Simulation summary

decomposition of surface-bound SiH3CH3 to surface-bound SiH2CH3 and hydrogen adatom on Cu(111) by r2SCAN+rVV10//rev-vdW-DF2 (remark: the same calculation in rev-vdW-DF2 missed its lab check) → forward activation barrier from the adsorbed reactant 0.04 eV, transition-state energy referenced to the vapour-phase reactant -0.71 eV
ZnO (P63mc) with Br on 6.25% of the O sites (2.6×10²¹ cm⁻³), periodic array of neutral dopants, at the undoped r2SCAN lattice, no spin-orbit coupling by r2SCAN (remark: not checked against measurements) → Ω_cell × rms electron–dopant matrix element M_kk′ for k and k′ 0.60 Å⁻¹ apart at 1.05 eV from the band edge 65 eV Å³